{"formula": "Ru(chd)(CO)3 adsorbed on Ru(10-15) precovered with 5.9 CO per nm²", "case": "1.69 nm² cell, chd: 1,3-cyclohexadiene", "xc": "rev-vdW-DF2", "remark": "this method missed its lab check on clean surfaces; an adsorbed state may be short-lived; it may split as it lands; it binds differently on the clean surface", "change in adsorption energy from the clean surface (positive if weaker) [eV]": 0.51}
{"formula": "α-quartz SiO2(10-10) (7.6 vicinal silanols nm⁻²)", "case": "band of the symmetric C-H stretch of CH3 bonded to Si (3 modes per cell) at the reacting site after the step O-H* + SiMe3(NMe2) → O-SiMe3* + HNMe2, 1.3 nm² cell", "xc": "r²SCAN+rVV10", "remark": "such values missed their lab check in r2SCAN+rVV10; the product may have lower forms", "harmonic wavenumber of the band's lowest mode [cm-1]": 3011, "harmonic wavenumber of the band's highest mode [cm-1]": 3024}
{"formula": "gas-phase reaction Sc(N(CH3)2)3 + Si2H6 → ScH(N(CH3)2)2 + CH3N(CH3)SiH2SiH3", "xc": "ωB97X-D3(BJ)", "reaction entropy at 298 K and 1 bar [J/(mol K)]": 25.8, "zero-point contribution to the reaction enthalpy [kJ/mol]": -1.5}
{"formula": "amorphous oxide with a metal composition of In:Ga:Zn = 3:2:1", "case": "In atom (bonded to 6 O; to 5 O without the defect; 2.66 Å from the defect) at an O vacancy (charge 0; the missing O was bonded to 1 In and 2 Ga; nearest metals Ga at 1.5 Å, Ga at 1.7 Å, In at 2.7 Å, Ga at 3.3 Å and Zn at 3.6 Å)", "xc": "LAK on r²SCAN geometries", "remark": "such values missed their lab check, which had only other elements; a learned potential made the glass", "quadrupole coupling C_Q of ¹¹⁵In [MHz]": 227}